DFT results

## Ge2As2Te5 in No. 164, P-3m1 order with 29% unlike pairs
rVV10 results
mean atomic volume: 29.0 Å³/atom

## ordered Ge0.25Si0.75 in No. 11, at 1.5 GPa
GFN1-xTB (tight binding) results
mean atomic volume: 22.1 Å³/atom

## AgTaP2 in R-3m, at 5 GPa
DFT-PBEsol results
volumetric strain: -4.251 %

## Pb4S3Se in R-3m, -4.5% biaxial strain in the (0001) plane
DFT-PBEsol results
mean atomic volume: 25.2 Å³/atom

## ZnLu2O4 in No. 139
revPBE+D3(BJ) results
electron band mass: 0.35 m0

## Nb3HfO8 in No. 44
DFT-PBEsol results
remark: doubtful: the cell isn't fully relaxed
mean atomic volume: 11.9 Å³/atom

## CuInBr4 in C2/m
SCAN results
remark: doubtful: it includes the strain energy of another functional's geometry
formation enthalpy: -0.83 eV/atom

## Mg2Zn3O5 in R3m
rigid-ion Morse (force field) results
remark: without LO-TO splitting
highest phonon wavenumber at q = 0 (without LO–TO splitting): 710 cm^-1

## ScInGa2O6 in No. 146
DFT-PBE results
electron band mass: 0.28 m0

## GaAlAs2 in F-43m
DFT-PBEsol results
ρ: 4.450 g/cm^3
⟨dNN⟩: 2.461 Å
lattice parameter a: 11.38 Å

## PtAgCu2 in No. 25
DFT-PBEsol results
formation enthalpy: 0.02 eV/atom

## Zn2SnHfO6 in R3
MACE-MPA-0 (machine-learned potential) results
mean atomic volume: 11.9 Å³/atom

## RbAlSiO4 in No. 173
mBJ results
remark: doubtful
hole effective mass mh* harmonically averaged over directions: 2.474 m0

## Cs6V2O7 in P21/c
PBE+U results
mean atomic volume: 25.0 Å³/atom

## GaAlPSb in No. 160
DFT (LDA) results
remark: doubtful
DOS within ~0.2 eV of EF: 0.037 states/eV per atom

## Na2O in Fm-3m
GW (G0W0 from PBE) results
calculated VBM–CBM gap: 3.48 eV

## KGaSe2 in No. 122
DFT-PBEsol results
mean atomic volume: 28.4 Å³/atom

## Zn3TlPAs2 in No. 187, -0.5% biaxial strain in the (0001) plane
DFT-r2SCAN results
lattice parameter a: 3.933 Å
unit cell dimension c: 11.24 Å
ρ: 6.410 g/cm^3
⟨dNN⟩: 2.499 Å
minimum distance from P to its nearest neighbors: 2.270 Å
largest P–ligand distance in the first coordination shell: 2.407 Å

## InGaAlP3 in No. 156
DFT-PBEsol results
ρ: 3.843 g/cm^3
⟨dNN⟩: 2.386 Å
lattice parameter a: 3.952 Å
unit cell dimension c: 9.723 Å
mean P-site bond distance (CN = 4): 2.425 Å

## PbZnSeTe in No. 156, on the lattice of PbCdSeTe
PBE0@PBE results
calculated VBM–CBM gap: 1.61 eV

## Cd4Sb6ICl in No. 5
vdW-DF-cx results
calculated Eg (direct): 1.058 eV

## Pb2HfRuO6 in No. 87, +2.4% biaxial strain in the (110) plane
DFT-r2SCAN results
magnetic moment: 0.20 μ_B/atom

## PtCoB2 in No. 119
DFT (LDA) results
mean atomic volume: 9.0 Å³/atom

## In6SiS in P-6m2
DFT-PBE results
DOS within ~0.2 eV of EF: 0.418 states/eV per atom